First-principles data

AlFe2Ge [Pm-3m, no. 221], He(i)× defect, 32 atoms per supercell, pure elements as reference by r2SCAN meta-GGA -> E_f 4.66 eV
InGa3Al2N6 [P31m] by DFT (PBEsol) -> average electron effective mass 0.20 m_e
ULi3O4 [I4/mmm, no. 139] by HSE06 hybrid DFT (remark: doubtful: it includes the strain energy of another functional's geometry) -> heat of formation -2.84 eV atom⁻¹
Mg5Zn4 [I4/mmm], (100) surface, 13.1 Å film by PET-MAD-S 1.6 (machine-learned potential) -> γ_surf 0.80 J m⁻²